Computed values

With rev-vdW-DF2, we obtain for CsCl-type LuCd [Pm-3m] a computed energy band gap of 0.00 eV. With HSE, we obtain for the (001) surface of rock-salt YS [Fm-3m] (10.9 Å film) a computed energy band gap of 0.00 eV. When bulk YS (Fm-3m) is measured, the band gap is 0 eV (a metal, no gap). Calculations on the (010) face of NiYb [Pnma] (d_slab = 7.8 Å) with r²SCAN (remark: 4f levels left out) yield a computed energy band gap of 0.00 eV. With HSE, we obtain for the (001) face of InLaZn2 [Pmma] (d_slab = 7.7 Å) a computed energy band gap of 0.00 eV. With BLYP, we obtain for RuNi2Cu [R3m] a computed energy band gap of 0.00 eV. With GGA-PBEsol, we obtain for Cr2Si2Yb [I4/mmm] a computed energy band gap of 0.00 eV. With HSE, we obtain for the (001) face of Bi3Sr2 [Pnna] (d_slab = 9.9 Å) a computed energy band gap of 0.00 eV. Calculations on the (100) face of Cl3CsSr [P4/mbm] (d_slab = 11.6 Å) with HSE yield a computed energy band gap of 5.90 eV. Calculations on the (110) surface of TiRh8 [I4/mmm] (5.7 Å film) with r²SCAN yield a computed energy band gap of 0.00 eV. Calculations on Ge2I6Sr [C2/m] with HSE yield a computed energy band gap of 2.95 eV. With HISS, we obtain for NaO8S2Tm [P21/m] a computed energy band gap of 5.82 eV. Calculations on the (10-10) face of HgPo [P3121] (d_slab = 9.3 Å) with HSE yield a computed energy band gap of 0.00 eV. With HISS, we obtain for the (10-11) face of Pd2Pt3Zn4 [P-3m1] (d_slab = 10.1 Å) a computed energy band gap of 0.00 eV. With HSE, we obtain for the (110) surface of Rh4CoAl5 [P4/mmm] (8.3 Å film) a computed energy band gap of 0.00 eV. Calculations on an isolated sheet of MoReS4 [Cm] (thickness of 2 layers) with vdW-DF2 yield a computed energy band gap of 0.24 eV. With r²SCAN, we obtain for GeO8Si2Sn [P1] a computed energy band gap of 4.17 eV.